Simulation summary

Ir4P5N3 in P1 by hybrid DFT (HSE06) → energy of mixing from IrN2 and IrP2 in the P21/c structure 112.3 meV/atom